Computed values

Task: estimate the r2SCAN result for CaYNi4Si4 [P4/mmm].
Answer: imaginary part of the dielectric constant due to interband transitions at 3 eV 8.7 and imaginary part of the dielectric constant due to interband transitions at 5 eV 7.3

Q: What does r2SCAN give for TaNbCu2Al2 [Amm2]?
A: The imaginary part of the dielectric constant due to interband transitions at 3 eV is 12 and the imaginary part of the dielectric constant due to interband transitions at 5 eV is 9.3.

Q: What does r2SCAN give for LaPdGa3 [I4mm]?
A: The imaginary part of the dielectric constant due to interband transitions at 0.5 eV is 49, the imaginary part of the dielectric constant due to interband transitions at 0.75 eV is 51, the imaginary part of the dielectric constant due to interband transitions at 1 eV is 35, the imaginary part of the dielectric constant due to interband transitions at 1.25 eV is 36, the imaginary part of the dielectric constant due to interband transitions at 1.5 eV is 33 and the imaginary part of the dielectric constant due to interband transitions at 2 eV is 18.

Task: estimate the r2SCAN result for HfNbSnB [P-3m1].
Answer: imaginary part of the dielectric constant due to interband transitions at 0.5 eV 51, imaginary part of the dielectric constant due to interband transitions at 0.75 eV 36, imaginary part of the dielectric constant due to interband transitions at 1 eV 25, imaginary part of the dielectric constant due to interband transitions at 1.25 eV 21, imaginary part of the dielectric constant due to interband transitions at 1.5 eV 19 and imaginary part of the dielectric constant due to interband transitions at 2 eV 19

Task: estimate the r2SCAN result for Fe2NiCuN [P4/mmm].
Answer: imaginary part of the dielectric constant due to interband transitions at 0.5 eV 55, imaginary part of the dielectric constant due to interband transitions at 0.75 eV 32, imaginary part of the dielectric constant due to interband transitions at 1 eV 25, imaginary part of the dielectric constant due to interband transitions at 1.25 eV 18, imaginary part of the dielectric constant due to interband transitions at 1.5 eV 15 and imaginary part of the dielectric constant due to interband transitions at 2 eV 15

Q: What does r2SCAN give for La3Ga2Si2 [C2/m]?
A: The imaginary part of the dielectric constant due to interband transitions at 0.5 eV is 34, the imaginary part of the dielectric constant due to interband transitions at 0.75 eV is 40, the imaginary part of the dielectric constant due to interband transitions at 1 eV is 31, the imaginary part of the dielectric constant due to interband transitions at 1.25 eV is 22, the imaginary part of the dielectric constant due to interband transitions at 1.5 eV is 22 and the imaginary part of the dielectric constant due to interband transitions at 2 eV is 19.

Q: What does r2SCAN give for SrAg4Ga2 [P42/mnm]?
A: The imaginary part of the dielectric constant due to interband transitions at 0.5 eV is 71, the imaginary part of the dielectric constant due to interband transitions at 0.75 eV is 55, the imaginary part of the dielectric constant due to interband transitions at 1 eV is 37, the imaginary part of the dielectric constant due to interband transitions at 1.25 eV is 26, the imaginary part of the dielectric constant due to interband transitions at 1.5 eV is 23 and the imaginary part of the dielectric constant due to interband transitions at 2 eV is 16.

Q: What does r2SCAN give for Ni3Sn2As2 [R-3m]?
A: The imaginary part of the dielectric constant due to interband transitions at 0.5 eV is 42, the imaginary part of the dielectric constant due to interband transitions at 0.75 eV is 38, the imaginary part of the dielectric constant due to interband transitions at 1 eV is 35, the imaginary part of the dielectric constant due to interband transitions at 1.25 eV is 32, the imaginary part of the dielectric constant due to interband transitions at 1.5 eV is 26 and the imaginary part of the dielectric constant due to interband transitions at 2 eV is 28.

Q: What does r2SCAN give for Pd4Bi [Imma]?
A: The imaginary part of the dielectric constant due to interband transitions at 3 eV is 13 and the imaginary part of the dielectric constant due to interband transitions at 5 eV is 5.9.

Task: estimate the r2SCAN result for ZrCoZnIn [F-43m].
Answer: imaginary part of the dielectric constant due to interband transitions at 3 eV 18 and imaginary part of the dielectric constant due to interband transitions at 5 eV 11

Task: estimate the r2SCAN+rVV10 result for AuBi2 [P-3m1].
Answer: imaginary part of the dielectric constant due to interband transitions at 3 eV 5.5 and imaginary part of the dielectric constant due to interband transitions at 5 eV 3.2

Q: What does r2SCAN give for Er2Ni12As7 [P-6]?
A: The imaginary part of the dielectric constant due to interband transitions at 3 eV is 11 and the imaginary part of the dielectric constant due to interband transitions at 5 eV is 7.7.

Task: estimate the r2SCAN result for Sm2Pd2Pb [P4/mbm].
Answer: imaginary part of the dielectric constant due to interband transitions at 0.5 eV 62, imaginary part of the dielectric constant due to interband transitions at 0.75 eV 45, imaginary part of the dielectric constant due to interband transitions at 1 eV 33, imaginary part of the dielectric constant due to interband transitions at 1.25 eV 21, imaginary part of the dielectric constant due to interband transitions at 1.5 eV 20 and imaginary part of the dielectric constant due to interband transitions at 2 eV 16

Task: estimate the r2SCAN result for Ta2Cr3Ga [R-3m].
Answer: imaginary part of the dielectric constant due to interband transitions at 0.5 eV 73, imaginary part of the dielectric constant due to interband transitions at 0.75 eV 55, imaginary part of the dielectric constant due to interband transitions at 1 eV 46, imaginary part of the dielectric constant due to interband transitions at 1.25 eV 41, imaginary part of the dielectric constant due to interband transitions at 1.5 eV 35 and imaginary part of the dielectric constant due to interband transitions at 2 eV 30

Q: What does r2SCAN give for Ti2Zn5Sn [Pbam]?
A: The imaginary part of the dielectric constant due to interband transitions at 0.5 eV is 32, the imaginary part of the dielectric constant due to interband transitions at 0.75 eV is 27, the imaginary part of the dielectric constant due to interband transitions at 1 eV is 22, the imaginary part of the dielectric constant due to interband transitions at 1.25 eV is 17, the imaginary part of the dielectric constant due to interband transitions at 1.5 eV is 17 and the imaginary part of the dielectric constant due to interband transitions at 2 eV is 20.

Q: What does r2SCAN give for V4C3 [R-3m]?
A: The imaginary part of the dielectric constant due to interband transitions at 0.5 eV is 76, the imaginary part of the dielectric constant due to interband transitions at 0.75 eV is 49, the imaginary part of the dielectric constant due to interband transitions at 1 eV is 38, the imaginary part of the dielectric constant due to interband transitions at 1.25 eV is 50, the imaginary part of the dielectric constant due to interband transitions at 1.5 eV is 36 and the imaginary part of the dielectric constant due to interband transitions at 2 eV is 28.